Calculations on a defect pair of a substitutional lithium impurity at the gallium site and a substitutional germanium impurity at the gallium site in wurtzite gallium(III) nitride (charge +1, spin 1, about C1 symmetry, nucleus: Li with 4 N at 1.92 to 2.33 Å, part of the defect, 2.33 Å from the atom with the most spin) with HSE06 yield an isotropic ⁷Li hyperfine coupling a of -2.64 MHz, an axial ⁷Li hyperfine coupling b (A∥ = a + 2b) of -1.57 MHz, a quadrupole coupling eQVzz/h of ⁷Li of 0.37 MHz, a field-gradient asymmetry η of 0.50, a net spin on the atom (in its Voronoi cell) of 0.065 electrons and a net p spin on the atom (in its PAW sphere) of 0.006 electrons.